{"compound": "CsAgTeF₆", "space_group": "P1, #1", "method": "r2SCAN meta-GGA", "nearest-neighbour Te–F distance [angstrom]": 1.91, "nearest-neighbour Ag–F distance [angstrom]": 2.15, "nearest-neighbour Cs–F distance [angstrom]": 2.89}
{"compound": "La2Y2Pb2C", "space_group": "I4/mmm", "method": "r2SCAN meta-GGA", "nearest-neighbour Y–C distance [angstrom]": 2.45, "nearest-neighbour La–C distance [angstrom]": 2.70, "nearest-neighbour Y–Pb distance [angstrom]": 3.35}
{"compound": "Ca₂YW₂O₈(AsO₄)", "space_group": "I4₁/a, #88", "method": "r2SCAN meta-GGA", "nearest-neighbour As–O distance [angstrom]": 1.71, "nearest-neighbour W–O distance [angstrom]": 1.77, "nearest-neighbour Y–O distance [angstrom]": 2.31, "nearest-neighbour Ca–O distance [angstrom]": 2.33}
{"compound": "Hf₅In₃P", "space_group": "P6₃/mcm, #193", "method": "r2SCAN meta-GGA", "nearest-neighbour Hf–P distance [angstrom]": 2.57, "nearest-neighbour Hf–In distance [angstrom]": 2.95, "minimum Hf–Hf interatomic distance [angstrom]": 2.98}
{"compound": "Ba₁₁Ta₆S₂₆", "space_group": "P1, #1", "method": "r2SCAN+rVV10", "nearest-neighbour Ta–S distance [angstrom]": 2.23, "nearest-neighbour Ba–S distance [angstrom]": 2.99}
{"compound": "K2ZnS2", "space_group": "Ibam", "method": "r2SCAN+rVV10", "nearest-neighbour Zn–S distance [angstrom]": 2.37, "nearest-neighbour K–S distance [angstrom]": 3.17}
{"compound": "TiCuAu₂", "space_group": "Pmmm, #47", "method": "r2SCAN meta-GGA", "nearest-neighbour Cu–Au distance [angstrom]": 2.68, "nearest-neighbour Ti–Au distance [angstrom]": 2.80}
{"compound": "CaAuGa", "space_group": "P6̄m2, #187", "method": "r2SCAN meta-GGA", "nearest-neighbour Au–Ga distance [angstrom]": 2.60, "nearest-neighbour Ca–Au distance [angstrom]": 3.20}
{"compound": "CsB3O3F2(OH)2", "space_group": "P21/c", "method": "r2SCAN meta-GGA", "nearest-neighbour H–O distance [angstrom]": 0.97, "nearest-neighbour B–O distance [angstrom]": 1.36, "nearest-neighbour B–F distance [angstrom]": 1.41, "nearest-neighbour Cs–F distance [angstrom]": 3.03}
{"compound": "Sc₂PdCu₂", "space_group": "P4/mbm, #127", "method": "r2SCAN meta-GGA", "minimum Cu–Cu interatomic distance [angstrom]": 2.39, "nearest-neighbour Sc–Cu distance [angstrom]": 2.61, "nearest-neighbour Pd–Cu distance [angstrom]": 2.74}
{"compound": "Ti4TaIr5", "space_group": "P4/mmm", "method": "r2SCAN meta-GGA", "nearest-neighbour Ti–Ir distance [angstrom]": 2.66, "nearest-neighbour Ta–Ir distance [angstrom]": 2.84}
{"compound": "Ni₄Rh", "space_group": "I4/m, #87", "method": "r2SCAN meta-GGA", "minimum Ni–Ni interatomic distance [angstrom]": 2.47, "nearest-neighbour Ni–Rh distance [angstrom]": 2.52}
{"compound": "Pd₂ZnAl", "space_group": "P4/mmm, #123", "method": "r2SCAN meta-GGA", "nearest-neighbour Pd–Al distance [angstrom]": 2.61, "nearest-neighbour Pd–Zn distance [angstrom]": 2.66}
{"compound": "TlS3Br", "space_group": "P-1", "method": "r2SCAN+rVV10", "minimum S–S interatomic distance [angstrom]": 2.06, "nearest-neighbour Tl–Br distance [angstrom]": 3.11}
{"compound": "Ba₈NiPdAu₂", "space_group": "P2/m, #10", "method": "r2SCAN meta-GGA", "nearest-neighbour Ba–Ni distance [angstrom]": 3.12, "nearest-neighbour Ba–Pd distance [angstrom]": 3.18, "nearest-neighbour Ba–Au distance [angstrom]": 3.26}
{"compound": "BaLa₂MnN₄", "space_group": "Cmcm, #63", "method": "r2SCAN meta-GGA", "nearest-neighbour Mn–N distance [angstrom]": 1.79, "nearest-neighbour La–N distance [angstrom]": 2.51, "nearest-neighbour Ba–N distance [angstrom]": 2.94}